Q: What does r²SCAN+SOC give for the K_La defect (next to 1 Bi, 3 Sb and 2 Te) in La6BiSb3Te2 (space group P-1, #2) (1 of 18 replaced) (remark: doubtful: it includes the strain energy of another functional's geometry)?
A: The substitution energy is 1.5 eV.